Calculated properties

r2SCAN molecular dynamics run on cubic elemental silicon in Fd-3m, recoil event initiated on the silicon sublattice, bonded to 4 Si, 144-atom cell at 0 K (remark: not checked against measurements; may be too low, as the damage wasn't relaxed) finished: lowest threshold displacement energy (for any lasting damage, of 34 directions tried) = 10.4 eV, lowest threshold displacement energy (for a Frenkel pair, not necessarily of the struck atom, of 34 directions tried) = 10.4 eV